formula; case; theory; remark; harmonic wavenumber [cm⁻¹]
hydroxylated α-cristobalite SiO2(101) (single silanols, 4.9 OH/nm²); band of the O-H stretch of hydrogen-bonded OH bonded to Si (one mode per cell) at the reacting site after the step O-H* + HfCl4 → O-HfCl3* + HCl, 1.6 nm² cell; GGA-PBEsol; "such values missed their lab check in r2SCAN+rVV10; the product may have lower forms"; 3441